* ordered Cd0.5Zn0.5O (space group No. 160): DFT-r2SCAN mean Bader charge on cadmium atoms 1.18 e, mean Bader charge on zinc atoms 1.28 e, mean Bader charge on oxygen atoms -1.23 e
* yttrium metaborate (space group No. 72): GW (G0W0@r2SCAN) calculated Eg^dir 8.51 eV, quasiparticle weight at the valence band maximum 0.81, quasiparticle weight at the conduction band minimum 0.86, calculated Eg^SOC 8.24 eV, calculated direct band gap with SOC 8.51 eV
* RbTl2MoCl8 (space group No. 10): r2SCAN+U+rVV10 mean Rb Bader volume 27.5 Å^3, mean Tl Bader volume 25.1 Å^3, mean Mo Bader volume 13.4 Å^3, mean Cl Bader volume 30.3 Å^3
* SnGeS2 (space group Pmc21): r2SCAN + SOC spin-orbit-induced spin splitting in the valence band 0.00 meV, spin-splitting coefficient αVB 0.05 eV Å, energy separation of the spin-split conduction bands 18 meV